Calculated properties

reduced-density amorphous InGaZnO4 (ρ = 5.24 g cm⁻³), Zn atom (bonded to 5 O at 2.00 to 2.27 Å) (the higher in coupling of 2 such), defect-free quenched configuration #6 | LAK on r2SCAN geometries (remark: such values missed their lab check; a learned potential made the glass) | ⁶⁷Zn quadrupole coupling C_Q (eQV_zz/h): 28.7 MHz